Computed values

With HSE06+D3(BJ), we obtain for interstitial hydrogen close to the interface of a-HfO2 on 1L MoS2 (0.4 Å into the monolayer MoS2 from interface 2, bonded to 1 O at charge +1, bonded to 1 Hf at charge -1) (remark: one site in one model; one charge is only metastable; this method missed its lab check) an energy separation from the monolayer MoS2 VBM up to the (+1/0) transition level of 4.26 eV, a trap depth ε(+1/0) below the monolayer MoS2 CBM of -2.14 eV, a (+1/0) charge transition level above the a-HfO2 VBM of 5.18 eV, a separation between the amorphous HfO2 conduction-band edge and the +1/0 trap level, E_C − E_t of 0.38 eV, an energy separation from the monolayer MoS2 VBM up to the (+1/-1) transition level of 3.01 eV and a trap depth ε(+1/-1) below the monolayer MoS2 CBM of -0.89 eV.
With r2SCAN+rVV10, we obtain for interstitial hydrogen close to the interface of a-Al2O3 on 1L MoS2 (0.1 Å into the monolayer MoS2 from interface 2, bonded to 1 O at charge +1, bonded to 1 Al at charge -1) (remark: one site in one model; a metastable level in HSE06; includes a wider rearrangement of the stack; not converged with the cell's size; the same calculation in HSE06 missed its lab check) an energy separation from the monolayer MoS2 VBM up to the (0/-1) transition level of 1.51 eV.